Cu5MnSb in P4/mmm / DFT (PBEsol) / ΔE_f 0.16 eV/atom
TiNb3B4 in Pmm2 / RPA@r2SCAN / ΔE_f -0.85 eV/atom
GaSH in Amm2 / SevenNet-0+D3(BJ) (machine-learned potential) (remark: doubtful: it relaxed to a cell whose proportions differ from the given one's by over 8%) / ΔE_f -0.32 eV/atom
SbS2H in R3m / DFT-LDA / ΔE_f 0.23 eV/atom